First-principles data

(11-20)-oriented wurtzite aluminum arsenide surface, 8.1 Å film / RPBE / CBM depth below vacuum: 3.52 eV; vs expt.: AlAs (zincblende, F-43m): electron affinity = 3.51 eV (298 K)
Hf3S4Se2, 2D form / hybrid DFT (HSE06) (remark: doubtful) / CBM depth below vacuum: 4.74 eV